Computed values

HSE06 predicts that an O vacancy holding one H in amorphous InGaZnO4 (cooled at 3 K/ps) (mean over 3 sites with 1 In + 1 Ga + 2 Zn around the site) (remark: a learned potential made the glass; not checked against measurements; the RPA puts such levels lower in energy; leaves out sites that trap nothing; some of its traps are shallow in r2SCAN, and may ionise in a larger cell) has a trap depth Ec − Et (+/-) of -0.85 eV and a +1/-1 defect level depth below the conduction band edge (positive = below EC), after any hop to a lower-energy site in each charge state of -0.90 eV.